Calculated properties

YSF (#12) was studied in r²SCAN shifted to the HSE06 gap, where its onset of direct absorption at 1 per μm equals 4.46 eV, its theoretical onset above band gap equals 0.53 eV, its onset of direct absorption at 10 per μm equals 4.80 eV, its direct absorption at 589 nm equals 0.00 per μm and its efficiency of an ideal solar cell 0.5 μm thick by direct absorption equals 0.0 %. Within r²SCAN+rVV10 shifted to the HSE06 gap, Cs2BeBr4 (#62) is found to have an onset of direct absorption at 1 per μm of 6.16 eV, a theoretical onset above band gap of 0.22 eV, an onset of direct absorption at 10 per μm of 6.84 eV, a direct absorption at 589 nm of 0.00 per μm and an efficiency of an ideal solar cell 0.5 μm thick by direct absorption of 0.0 %. Na2Er2O(BO3)2 (#14) was studied in r²SCAN shifted to the HSE06 gap (remark: 4f levels left out), where its onset of direct absorption at 1 per μm equals 6.41 eV, its theoretical onset above band gap equals 0.26 eV, its onset of direct absorption at 10 per μm equals 7.46 eV, its direct absorption at 589 nm equals 0.00 per μm and its efficiency of an ideal solar cell 0.5 μm thick by direct absorption equals 0.0 %. KBiZn2Cl8 (#148) was studied in r²SCAN shifted to the HSE06 gap + spin-orbit coupling, where its onset of direct absorption at 1 per μm equals 3.52 eV, its theoretical onset above band gap equals 0.07 eV, its onset of direct absorption at 10 per μm equals 3.84 eV, its direct absorption at 589 nm equals 0.00 per μm and its efficiency of an ideal solar cell 0.5 μm thick by direct absorption equals 1.1 %.